Computed values

crystal  symmetry  theory  remark  E_mix (ref. PbSnCl4 and PbGeCl4, both Pmn21) [meV per atom]
Pb2SnGeCl8  Pm, no. 6  revTPSS  doubtful: it includes the strain energy of another functional's geometry  6.973